First-principles data

[RPBE//r²SCAN+rVV10] bare alpha-Al2O3(0001), ligand transfer O* + COCl2 → O-COCl* + Cl*, which hands Cl to a top Al atom (originally bonded to 3 O), 1.37 nm² cell (remark: not checked against measurements; includes a rearrangement of the surface): reaction energy from the separated reactants to the product = -1.91 eV
[rev-vdW-DF2 on r²SCAN+rVV10 geometries] Si-rich hydrogenated amorphous silicon nitride (a-SiN:H, 13 at.% H, Si52N56H16 supercell), reaction Si-H + H2 → Si-H + H2 of one molecule with one Si-H bond, at one 1.49 Å bond picked for a low transition state, with the attacked Si bonded to 1 H, 2 N and 1 Si, and the leaving H to 1 Si (remark: the same calculation in r2SCAN+rVV10 missed its lab check on reaction energies; the glass is a bond-switching model; an exchange, so it measures only a rearrangement of the glass): energy of reaction (referenced to the free gas and pristine glass, with the byproduct desorbed to the gas phase, negative when favorable) = 0.00 eV